| Compound | Symmetry | Case | Method | Result |
|---|---|---|---|---|
| SnPd<sub>2</sub>Ca | P6<sub>3</sub>/mmc, hexagonal | (10-10)-oriented surface, slab thickness = 11.8 Å | r²SCAN | density of states within about 0.2 eV of the Fermi level 0.524 states/eV per atom |
| L10 IrV | - | - | GGA-PBEsol | density of states within about 0.2 eV of the Fermi level 1.072 states/eV per atom; mean Fermi velocity 4.515 10⁵ m/s |